DFT results

1. rock-salt InN in Fm-3m, +1.5% biaxial strain in the (001) plane, other dimensions held: GFN1-xTB (tight binding) elastic strain energy 6.935 meV atom⁻¹, mean biaxial stress (tension positive) 4.492 GPa
2. Au₂Ni₃Sn₂ in #8, uniaxially strained by -0.8% along [010]: PET-OMat-S (machine-learned potential) elastic strain energy 0.252 meV atom⁻¹, axial stress under uniaxial loading (tensile positive) -0.602 GPa